{"formula": "single Mg adatom on the Ti(0001) surface", "xc": "RPBE", "remark": "the same calculation in r2SCAN+rVV10 missed its lab check on metal adatoms", "adsorption energy referenced to the isolated gas-phase atom (negative if bound) [eV]": -1.636}
{"formula": "adsorbed Sb monomer on ML 1T-PtS2", "xc": "rev-vdW-DF2", "remark": "not checked against measurements; functionals disagree on its spin", "adsorption energy referenced to the isolated gas-phase atom (negative if bound) [eV]": -0.865}
{"formula": "Ni₁ on 3% biaxially strained (tensile) monolayer WS2", "xc": "r2SCAN+rVV10", "remark": "this method missed its lab check on metal adatoms", "adsorption energy referenced to the isolated gas-phase atom (negative if bound) [eV]": -3.098}
{"formula": "single Ag atom on hydroxylated α-Al2O3(0001) carrying 15.3 bridging OH nm⁻²", "xc": "DFT (PBEsol)", "remark": "the same calculation in r2SCAN+rVV10 missed its lab check on metal adatoms", "adsorption energy referenced to the isolated gas-phase atom (negative if bound) [eV]": -0.453, "adsorption energy from the free atom, in one structure with a surface group's bond to H opened [eV]": 0.570}
{"formula": "isolated Mo adatom on graphene under 3% biaxial tensile strain", "xc": "DFT (PBEsol)", "remark": "the same calculation in r2SCAN+rVV10 missed its lab check on metal adatoms; functionals disagree on its spin", "adsorption energy referenced to the isolated gas-phase atom (negative if bound) [eV]": -1.274}
{"formula": "single zirconium adatom on the bare NiSi(010) surface indexed in the Pnma setting with b as the smallest lattice parameter", "xc": "RPBE", "remark": "the same calculation in r2SCAN+rVV10 missed its lab check on metal adatoms; the adatom is metastable, as it's lower once it enters or rearranges the surface; the thin slab distorts; the surface is metastable, as it has a lower form", "adsorption energy referenced to the isolated gas-phase atom (negative if bound) [eV]": -6.384}
{"formula": "a single H adatom on monolayer 1T-SnS2", "xc": "DFT (PBEsol)", "remark": "not checked against measurements", "adsorption energy referenced to the isolated gas-phase atom (negative if bound) [eV]": -1.703}
{"formula": "one Pt atom adsorbed on the Rh(111) slab with an applied equibiaxial tensile strain of 3%", "xc": "r2SCAN+rVV10", "remark": "this method missed its lab check on metal adatoms; the slab's magnetism may be an artefact", "adsorption energy referenced to the isolated gas-phase atom (negative if bound) [eV]": -4.940}
{"formula": "lone Au ad-atom directly on GaAs(110), with no layer in between", "xc": "rev-vdW-DF2", "remark": "the same calculation in r2SCAN+rVV10 missed its lab check on metal adatoms", "adsorption energy referenced to the isolated gas-phase atom (negative if bound) [eV]": -2.245}
{"formula": "single Mn adatom on the Ir(110) surface", "xc": "r2SCAN+rVV10", "remark": "this method missed its lab check on metal adatoms; the program warned about an electronic state; the slab's magnetism may be an artefact", "adsorption energy referenced to the isolated gas-phase atom (negative if bound) [eV]": -4.699}
{"formula": "lone Co adatom on the Mn-alloyed Cu(111) surface, with Mn in 25% of top-layer sites", "xc": "DFT (PBEsol)", "remark": "the same calculation in r2SCAN+rVV10 missed its lab check on metal adatoms; the added element's arrangement is assumed", "adsorption energy referenced to the isolated gas-phase atom (negative if bound) [eV]": -3.758}
{"formula": "V/RuAl(110) (single adatom, bare surface)", "xc": "r2SCAN+rVV10", "remark": "this method missed its lab check on metal adatoms; the program warned about an electronic state; functionals disagree on its spin; the slab's magnetism may be an artefact", "adsorption energy referenced to the isolated gas-phase atom (negative if bound) [eV]": -4.707}
{"formula": "single Ni atom adsorbed on TiN(111) with a complete O overlayer at the bulk-continuation N sites", "xc": "r2SCAN+rVV10", "remark": "this method missed its lab check on metal adatoms; an idealized termination", "adsorption energy referenced to the isolated gas-phase atom (negative if bound) [eV]": -2.515}
{"formula": "a single Ru adatom on two layers of pseudomorphic Cu on Mo(110)", "xc": "r2SCAN+rVV10", "remark": "this method missed its lab check on metal adatoms; the adatom is metastable, as it's lower once it enters or rearranges the surface; the adatom is partly embedded, or the surface buckles under it; probably depends on the cell's size; functionals disagree on its spin; the added element's arrangement is assumed", "adsorption energy referenced to the isolated gas-phase atom (negative if bound) [eV]": -4.897}
{"formula": "a single Al adatom on Al(111) with Ti in a quarter of its top layer", "xc": "r2SCAN+rVV10", "remark": "this method missed its lab check on metal adatoms; the added element's arrangement is assumed", "adsorption energy referenced to the isolated gas-phase atom (negative if bound) [eV]": -2.682}
{"formula": "a single Au adatom on bare wurtzite ZnO(10-10)", "xc": "rev-vdW-DF2", "remark": "the same calculation in r2SCAN+rVV10 missed its lab check on metal adatoms", "adsorption energy referenced to the isolated gas-phase atom (negative if bound) [eV]": -1.474}
{"formula": "single S adatom on the Ru(10-10) surface", "xc": "DFT (PBEsol)", "remark": "not checked against measurements", "adsorption energy referenced to the isolated gas-phase atom (negative if bound) [eV]": -6.507}
{"formula": "single Ni adatom on the Os(0001) surface", "xc": "DFT (PBEsol)", "remark": "the same calculation in r2SCAN+rVV10 missed its lab check on metal adatoms", "adsorption energy referenced to the isolated gas-phase atom (negative if bound) [eV]": -5.102}
{"formula": "Zn_1 on monolayer MoSe2", "xc": "DFT (PBEsol)", "remark": "the same calculation in r2SCAN+rVV10 missed its lab check on metal adatoms", "adsorption energy referenced to the isolated gas-phase atom (negative if bound) [eV]": -0.176}
{"formula": "a single F adatom on bare rutile TiO2(110)", "xc": "HSE06+D3(BJ)//r2SCAN+rVV10", "remark": "not checked against measurements; the program warned about an electronic state; may depend on the cell and k-mesh; depends on the slab's thickness", "adsorption energy referenced to the isolated gas-phase atom (negative if bound) [eV]": -1.564}
{"formula": "lone Au ad-atom directly on InAs(110), with no layer in between", "xc": "rev-vdW-DF2", "remark": "the same calculation in r2SCAN+rVV10 missed its lab check on metal adatoms; the adatom is metastable, as it's lower once it enters or rearranges the surface", "adsorption energy referenced to the isolated gas-phase atom (negative if bound) [eV]": -2.271}
{"formula": "single Pb adatom on the Au(111) surface", "xc": "DFT (PBEsol)", "remark": "the same calculation in r2SCAN+rVV10 missed its lab check on metal adatoms", "adsorption energy referenced to the isolated gas-phase atom (negative if bound) [eV]": -3.671}
{"formula": "a single Ga adatom on monolayer 1T-PtSe2", "xc": "rev-vdW-DF2", "remark": "the same calculation in r2SCAN+rVV10 missed its lab check on metal adatoms", "adsorption energy referenced to the isolated gas-phase atom (negative if bound) [eV]": -1.865}
{"formula": "single O adatom on the Nb(110) surface", "xc": "r2SCAN+rVV10", "remark": "not checked against measurements", "adsorption energy referenced to the isolated gas-phase atom (negative if bound) [eV]": -7.979}
{"formula": "single Pd adatom on bare CoSi2(111), ending in a Si-Co-Si trilayer", "xc": "rev-vdW-DF2", "remark": "the same calculation in r2SCAN+rVV10 missed its lab check on metal adatoms", "adsorption energy referenced to the isolated gas-phase atom (negative if bound) [eV]": -4.874}
{"formula": "single Al adatom on monolayer h-BN under 1.5% of biaxial tension", "xc": "r2SCAN+rVV10", "remark": "this method missed its lab check on metal adatoms", "adsorption energy referenced to the isolated gas-phase atom (negative if bound) [eV]": -0.315}
{"formula": "lone Mn ad-atom directly on MgO(100), with no layer in between", "xc": "rev-vdW-DF2", "remark": "the same calculation in r2SCAN+rVV10 missed its lab check on metal adatoms", "adsorption energy referenced to the isolated gas-phase atom (negative if bound) [eV]": -0.864}
{"formula": "Au/H/Ge(100)-(2×1) (single Au adatom, one H per dimer atom)", "xc": "DFT (PBEsol)", "remark": "the same calculation in r2SCAN+rVV10 missed its lab check on metal adatoms; the adatom is metastable, as it's lower once it enters or rearranges the surface", "adsorption energy referenced to the isolated gas-phase atom (negative if bound) [eV]": -2.200}
{"formula": "adsorbed Cu monomer on compressively strained Ag(111) (1.5%, biaxial)", "xc": "r2SCAN+rVV10", "remark": "this method missed its lab check on metal adatoms", "adsorption energy referenced to the isolated gas-phase atom (negative if bound) [eV]": -2.679}
{"formula": "a single W adatom on Pt(111) under 3% of biaxial compression", "xc": "RPBE", "remark": "the same calculation in r2SCAN+rVV10 missed its lab check on metal adatoms", "adsorption energy referenced to the isolated gas-phase atom (negative if bound) [eV]": -5.324}
{"formula": "single Sn adatom on the Ta(110) surface", "xc": "r2SCAN+rVV10", "remark": "this method missed its lab check on metal adatoms", "adsorption energy referenced to the isolated gas-phase atom (negative if bound) [eV]": -4.401}
{"formula": "a single Sb adatom on 4H-SiC(0001), with one H on each top Si atom", "xc": "HSE06+D3(BJ)//r2SCAN+rVV10", "remark": "not checked against measurements; it has partly or wholly broken a bond of the surface", "adsorption energy referenced to the isolated gas-phase atom (negative if bound) [eV]": -1.375}